Q: What does r2SCAN0 give for RhAs3 (Im-3)?
A: The isotropic shear modulus is 97.3 GPa, the isotropic Young's modulus is 238 GPa, the effective isotropic Poisson ratio is 0.224, the stiffness matrix element C11 is 284 GPa, the stiffness matrix element C12 is 73.4 GPa and the stiffness matrix element C13 is 73.4 GPa.